Within DFT-HSE06, CuAl2AsTe2 (space group I-4m2) is found to have a lowest optical phonon frequency at Γ (imaginary shown as negative) of 57.24 1/cm.

Zn4NiY (space group R3m) was studied in PBEsol+DMFT, where its theoretical electronic band gap equals 0.00 eV.